{"compound": "SnGe8Si3", "space_group": "P3m1, trigonal", "method": "HSE06", "remark": "without LO-TO splitting", "highest phonon wavenumber at q = 0 (without LO–TO splitting) [cm⁻¹]": 403}
{"compound": "YNaOS", "space_group": "R-3m, rhombohedral", "method": "r²SCAN", "theoretical min. direct gap [eV]": 3.536}
{"compound": "GeSi4C5", "space_group": "R3m", "method": "PBEsol", "harmonic average of the effective mass of holes over crystal directions [m0]": 0.514, "GH [GPa]": 178.4, "Young's modulus (Voigt–Reuss–Hill average) [GPa]": 418.9, "c11 [GPa]": 486.0, "c12 [GPa]": 96.90}
{"compound": "MgVI4", "space_group": "P2/m, monoclinic", "method": "evGW@r²SCAN", "theoretical energy gap [eV]": 3.72}